DFT results

compound & space group & system & functional & atomic magnetic moment of rhodium [Bohr magnetons] & defect relaxation volume [Å³] & shortest Rh-Al interatomic distance [Å] & shortest Rh-Ta interatomic distance [Å] \\
\hline
Ta2AlC & P63/mmc, hexagonal & rhodium interstitial defect (Rh_i) & r²SCAN & 0 & 13.1 & 2.25 & 2.84 \\